Calculated properties

Crystal & Space group & System & Functional & Remark & ²⁷Al Fermi contact coupling A$_{iso}$ [MHz] & ²⁷Al anisotropic hyperfine constant b (A∥ = a + 2b) [MHz] \\
\hline
alpha-Al$_{2}$O$_{3}$ & R$\bar{3}$c & pair made of substitutional zirconium on the aluminum site and substitutional yttrium on the aluminum site ($\mathrm{Zr_{Al}}$–$\mathrm{Y_{Al}}$), charge 0, spin 1/2, about C3 symmetry, nucleus: Al with 6 O at 1.82 to 1.99 Å, 2.91 Å from the atom with the most spin, mean of 3 alike & r2SCAN on HSE06 geometries & the isotropic part lacks core polarization & 5.55 & 0.46 \\